When monoclinic Sc2BiSbS6 (space group Cm) is calculated with DFT (LDA) (remark: doubtful: it includes the strain energy of another functional's geometry), the formation energy is -1.18 eV/atom.
When orthorhombic PtPd2Al (space group Fmmm) ([100] axis strained uniaxially by +1%) is calculated with DFT-r2SCAN, the mean atomic volume is 14.7 A^3/atom.